Computed values

Calculations on Rb2Ca2NpO6 (C2/m) with r2SCAN+U yield a n(O 2p) per atom summed over filled states of 4.9 and an occupied O 2p band center relative to the valence band maximum of -1.59 eV. With r2SCAN meta-GGA, we obtain for PbHo2S4 (Pnma) a n(Pb 6s) per atom summed over filled states of 2.0, an occupied Pb 6s band center relative to the valence band maximum of -6.67 eV, a n(Pb 6p) per atom summed over filled states of 1.4, a n(Ho 5d) per atom summed over filled states of 1.8, a n(S 3p) per atom summed over filled states of 4.8 and an occupied S 3p band center relative to the valence band maximum of -1.75 eV.